[r2SCAN meta-GGA] cubic Na2CdF4 in Fd-3m: cell volume per atom = 14.5 Å3/atom
[r2SCAN meta-GGA] calcium ferrite-type NaScTiO4: density = 3.88 g/cm^3, formation energy with respect to competing phases = 13 meV/atom, E_coh = 6.26 eV per atom